Computed values

We ran GGA-PBE on ordered Sn$_{0.5}$Ge$_{1.5}$Pb [I$\bar{4}$m2, #119] (biaxially strained by +1.5% in the (001) plane, cell otherwise fixed) and found that its mean distance to the nearest neighbour is 2.775 Å, its shortest distance from Pb to its first shell of neighbours is 2.803 Å and its longest distance from Pb to its first shell of neighbours is 2.807 Å. We ran GGA-PBE on Pd$_2$NiSi$_6$ [I4/mmm, #139] (in the Co$_2$NiSi$_6$ lattice) and found that its density of states within about 0.2 eV of the Fermi level is 0.279 states/eV per atom. We ran rev-vdW-DF2 on NiMn [Amm2] and found that its net magnetic moment is 0.0 μB/atom. We ran SevenNet-0 (machine-learned potential) on YbPbTe2 [R-3m] and found that its volume is 34 Å³/atom. When Ti$_2$NbCN$_2$ [P$\bar{3}$m1, #164] is calculated with GGA-PBE (remark: doubtful: the k-mesh, or the interpolation on it, may be too coarse), the density of states within about 0.2 eV of the Fermi level is 0.361 states/eV per atom. We ran GGA-PBEsol on ScPt [Pm$\bar{3}$m, #221] (in the ScAg lattice) and found that its Drude plasma energy (mean over directions) is 6.796 eV and its resistivity times mean free path, ρλ (mean over directions) is 8.001 10⁻¹⁶ Ω m². In experiments on unstrained TiO2 (anatase, I41/amd), the smallest direct gap is 3.5 eV. When anatase (TiO$_2$) ([001] axis strained uniaxially by +1%) is calculated with GW (G0W0 from PBE), the calculated smallest direct gap is 4.058 eV. We ran PET-OMAD-S (machine-learned potential) on TiRu [Pm$\bar{3}$m, #221] (in the ZrRu lattice) and found that its longitudinal speed of sound in a polycrystal is 5.117 km/s, its transverse speed of sound in a polycrystal is 2.972 km/s and its elastic Debye temperature is 383.1 K.